DD-r²SCAN gives a tantalum substitutional on hafnium in hafnium zirconate (HfZrO4) (space group Pc) (total spin moment of 0 μB in the -3 charge state and 1 μB in the -4 charge state) (remark: from an extrapolated curve; such values missed their lab check) a structural relaxation energy of the q = -4 state from the atomic positions of the q = -3 state of 0.87 eV and a Huang–Rhys S of the final charge state -4 after a vertical transition at the geometry of charge state -3 of 46.